Simulation summary

Q: What does r2SCAN+rVV10 give for a surface Cu atom (bonded to H and 9 Cu; level with the adsorbate-free surface's top heavy atom; one of 3 alike) beside the adsorbed product of the step NH3 → NH2* + H* (NH3 dissociates at a bond to H) on bare Cu(111) (coverage 1.14 per nm²) (remark: the product may have lower forms)?
A: The bond length Cu-H is 1.74 Å, the shortest bond length Cu-Cu is 2.47 Å and the longest bond length Cu-Cu is 2.57 Å.